When an O atom (bonded to 1 In, 1 Ga and 1 Zn at 1.85 to 2.08 Å) in InGaZnO4 (amorphous, quench rate = 270 K/ps) (pristine structure from quench run 3) is calculated with r2SCAN with semicore states (remark: such values missed their lab check; a learned potential made the glass), the ¹⁷O C_Q is 4.37 MHz.